Simulation summary

P at the Σ9 (114)[1-10] symmetric tilt grain boundary in bcc Mo, one solute atom per 0.84 nm² by r2SCAN meta-GGA (remark: not checked against measurements) -> ΔE_seg,FS from substitutional bulk Mo, minimum-energy site on either fracture surface, negative if bound -3.18 eV